* PuSbOSe$_{2}$ (space group No. 129): r²SCAN+rVV10 D(E$_{F}$) 0.60 per eV per atom